DFT results

crystal & system & method & remark & result \\
\hline
BHI2 on Mo(321) & - & optB88-vdW//rev-vdW-DF2 & the same calculation in rev-vdW-DF2 missed its lab check; some starts fell apart, so it may be short-lived & adsorption energy (negative if bound) -1.42 eV; formation energy (against HI(g), BH3(g) and H2(g)) -2.68 eV \\
BuOH adsorbed on α-cristobalite SiO2(101) with 4.9 single silanols per nm² & coverage 0.61 per nm², intact & HSE06-D3//r2SCAN+rVV10 & the same calculation in r2SCAN+rVV10 missed its lab check & adsorption energy (negative if bound) -0.99 eV \\
hydroxylated monoclinic HfO$_2$($\bar{1}$11) (2.3 terminal OH and 2.3 bridging OH per nm²) with adsorbed Cr(CO)$_6$ & intact molecule, surface coverage 0.76 nm^-2 & HSE06-D3//r2SCAN+rVV10 & not checked against measurements; a bond of the surface opens & adsorption energy (negative if bound) -1.18 eV \\
BuOH adsorbed on β-Si3N4(0001) with 6.0 F and 6.0 NH per nm² & intact molecule, surface coverage 0.67 nm^-2 & HSE06-D3//r2SCAN+rVV10 & not checked against measurements & adsorption energy (negative if bound) -0.63 eV \\
AlCl3 adsorbed on Si(100)-(2×1), with one F on each dimer atom & coverage 0.85 per nm², intact & RPA+rSE@PBEsol//r2SCAN+rVV10 & not checked against measurements; counts from the monomer, though the vapour can be largely dimers; at best metastable, as a reacted form is lower in r2SCAN+rVV10 & adsorption energy (negative if bound) -1.05 eV \\
adsorbed SiCl$_2$ on hydroxylated alpha-Al$_2$O$_3$(0001), 15.3 bridging OH/nm² & intact molecule, surface coverage 0.73 nm^-2 & RPBE-D3//r2SCAN+rVV10 & not checked against measurements & adsorption energy (negative if bound) -1.45 eV \\
MeNH2 adsorbed on bare Ru(0001) & intact molecule, surface coverage 0.99 nm^-2 & rev-vdW-DF2 & the same calculation in r2SCAN+rVV10 missed its lab check & adsorption energy (negative if bound) -1.38 eV \\